With DFT (r2SCAN), we obtain for AuNa7Si4O12 (P1, no. 1) a compression modulus of 58 GPa.
With DFT (r2SCAN), we obtain for Co3S4 (Fd-3m, no. 227) a compression modulus of 107 GPa.
With DFT (r2SCAN), we obtain for Ga14Zn6Cu31 (R3m, no. 160) a compression modulus of 133 GPa.
Calculations on W3V2O12 (Pbcn, no. 60) with DFT (r2SCAN) yield a compression modulus of 46 GPa.
Calculations on Pd2La (I4/mmm, no. 139) with DFT (r2SCAN) yield a compression modulus of 88 GPa.
With DFT (r2SCAN), we obtain for Ir4Ti3Hf (I4/mmm, no. 139) a compression modulus of 237 GPa.
Calculations on MgGeP2 (Pna2_1, no. 33) with DFT (r2SCAN) yield a compression modulus of 71 GPa.
Calculations on P2O5 (P4_12_12, no. 92) with DFT (r2SCAN) yield a compression modulus of 168 GPa. Experimentally, P2O5 (amorphous) has a bulk modulus of 25.3 GPa.
With DFT (r2SCAN), we obtain for Zr4Sr3N7 (P2_1/m, no. 11) a compression modulus of 150 GPa.
With DFT (r2SCAN), we obtain for La2O3 (P-4m2, no. 115) a compression modulus of 95 GPa. Measurements on La2O3 (A-type hexagonal, P-3m1) find a bulk modulus of 113 GPa.
Calculations on Li23Zr12N23 (P1) with DFT (r2SCAN) yield a compression modulus of 135 GPa.
With r²SCAN+rVV10, we obtain for AlBe2Cd2Ag2BS8 (P-4, no. 81) a compression modulus of 83 GPa.